WMoSi₂ [P-6m2, #187]
functional: PBEsol
lowest optical phonon at the zone centre (negative if imaginary): 173.0 cm⁻¹
resistivity from phonons at 300 K (in the basal plane): 18.13 μΩ cm
resistivity from phonons at 300 K (along c): 12.11 μΩ cm
electron-phonon coupling constant λ: 0.219
electrons' mean free path at 300 K: 11.79 nm

Ge5Si3 [Cm], +1% biaxial strain in the (010) plane
functional: B3LYP+SOC
remark: doubtful: the k-points may have missed a band edge, or a crossing of bands
calculated band gap: 1.34 eV

NbFeSb [F-43m, #216]
functional: GLLB-SC
calculated smallest direct gap: 1.990 eV

TaTiSb [P4/nmm, #129], lattice parameters set to HfTiSb values
functional: PBEsol
density of states within about 0.2 eV of the Fermi level: 0.756 states/eV per atom
Drude plasma energy (mean over directions): 4.096 eV
Drude plasma energy (in the basal plane): 4.662 eV
Drude plasma energy (along c): 2.619 eV
resistivity times mean free path, ρλ (mean over directions): 12.35 10⁻¹⁶ Ω m²
resistivity times mean free path, ρλ (in the basal plane): 9.632 10⁻¹⁶ Ω m²